At the r²SCAN level, Na2Zn(SeO4)2·2H2O (space group P-1, triclinic) (at 300 K) shows a lattice thermal conductivity along the a axis within a single 100 nm grain of 1.8 W/m·K, a b-axis κph within one 100 nm crystallite of 1.5 W/m·K and a c-axis lattice thermal conductivity of a single 100 nm grain of 1.1 W/m·K. At the r²SCAN level, V4Co5As5 (space group I-4, tetragonal) (at 600 K) shows a lattice thermal conductivity along the a axis within a single 100 nm grain of 5.5 W/m·K, a b-axis κph within one 100 nm crystallite of 5.5 W/m·K and a c-axis lattice thermal conductivity of a single 100 nm grain of 6.1 W/m·K.